| Compound | Case | Functional | Remark | Titanium 2p3/2 electron binding energy below the Fermi level after calibration against a single experimental peak [eV] |
|---|---|---|---|---|
| bare C54-TiSi2(001) | surface Ti atom (bonded to H and 8 Si; level with the adsorbate-free surface's top heavy atom) beside intact adsorbed trisilylamine, coverage 0.64 per nm² | RPBE ΔSCF on r²SCAN+rVV10 geometries | its lab check passed, but had no case like this; the thin slab distorts; the surface is metastable, as it has a lower form; its calibration, in a metal, may not carry over; at best metastable, as a reacted form is lower; a bond of the surface opens | 453.69 |
| TiN(111) slab capped by a complete O plane in place of the next N plane, with one O–H bond per three capping O atoms | surface Ti atom (bonded to 3 O, and to 2 F and Cl of the adsorbate; 1.2 Å above the adsorbate-free surface's top heavy atom) beside reacted ClF3 (split into Cl (on Ti), 2 × F (on Ti) and HF (with H from the slab, with no bond to the surface)), coverage 1.08 per nm² | r²SCAN ΔSCF on r²SCAN+rVV10 geometries | its lab check passed, but had no case like this; an idealized termination; its calibration, in a metal, may not carry over; other products may be lower | 456.76 |